First-principles data

We ran GGA-PBEsol on rhombohedral cadmium titanium oxide (#161) and found that its total-energy difference E − E_Imma is -8.57 meV per atom.
When MgV2O4 (Cmcm) is calculated with SevenNet-l3i5 (machine-learned potential), the total-energy difference E − E_Imma is 46.91 meV per atom.
When cubic BaPbO3 (Pm-3m) is calculated with r²SCAN (remark: doubtful: it includes the strain energy of another functional's geometry), the total-energy difference E − E_Imma is 20.57 meV per atom.
When rhombohedral magnesium gallium oxide (#160) is calculated with GGA-PBEsol (remark: doubtful: it includes the strain energy of another functional's geometry), the total-energy difference E − E_Imma is 21.25 meV per atom.
When cubic cadmium orthostannate (#227) is calculated with MACE-MPA-0 (machine-learned potential), the total-energy difference E − E_Imma is 104.1 meV per atom.
We ran LAK on rhombohedral perovskite lanthanum aluminum oxide (remark: doubtful: it includes the strain energy of another functional's geometry) and found that its total-energy difference E − E_Imma is -0.10 meV per atom.
We ran MACE-MPA-0+D3(BJ) (machine-learned potential) on fluorite-type silicon dioxide (#225) and found that its total-energy difference E − E_Imma is 1009 meV per atom.